Computed values

| Compound | Space group | System | Method | Remark | Result |
|---|---|---|---|---|---|
| BaSr2Lu2O5Te | I4mm | - | DFT (PBEsol) | - | formation energy per atom -2.96 eV per atom |
| Pt₁₂AuSb₃ | P4/mmm | neutral antimony self-interstitial (Sbᵢ), 32-atom supercell, referenced to the pure elements | DFT-LDA | doubtful: it includes the strain energy of another functional's geometry | defect formation enthalpy ΔH_f 6.24 eV |